Simulation summary

* CaPb2S3 (P-3m1), at the lattice parameters of CaSn2S3: HSE06 calculated electronic band gap 1.6 eV
* Mo4Ru6CoNi (Cm): BEEF-vdW calculated electronic band gap 0.0 eV